DFT results

We ran r²SCAN on an In atom (neighbours O at 2.08, 2.09, 2.12, 2.16 and 2.18 Å; nearest metal Zn at 2.94 Å; 5.31 Å from the defect) at an O vacancy (charge +1; the missing O was bonded to 3 In and 1 Zn; nearest metals In at 1.9 Å, Zn at 2.2 Å, In at 2.5 Å, In at 2.8 Å and In at 2.9 Å) in low-density amorphous structure of InGaZnO4 at 5.53 grams per cubic centimetre (remark: a learned potential made the glass; this form is never the stable one in HSE06) and found that its net s spin on the atom (in its PAW sphere) is 0.005 electrons, its net p spin on the atom (in its PAW sphere) is 0.003 electrons and its net d spin on the atom (in its PAW sphere) is 0.001 electrons.